Calculated properties

Ca4Pt3Au in P4/mmm, tetragonal
functional: r²SCAN
mean Bader atomic volume of calcium: 12.8 Å3
mean Bader atomic volume of platinum: 30.4 Å3
mean Bader atomic volume of gold: 29.6 Å3

Ta2TeS3 in Imm2
functional: HSE
calculated VBM–CBM gap: 0.00 eV